First-principles data

According to r²SCAN, YP5 [P2_1/m] has a volumetric mass density of 3.30 g cm⁻³ and an E_coh of 4.16 eV/atom.
At the r²SCAN level, Rb3Au4 [Ia-3d] shows a volumetric mass density of 7.53 g cm⁻³, a decomposition energy ΔEd (compound minus competing phases) of 83 meV/atom, an E_coh of 2.53 eV/atom and an electronic density of states at the Fermi level N(EF) of 0.27 per eV per atom.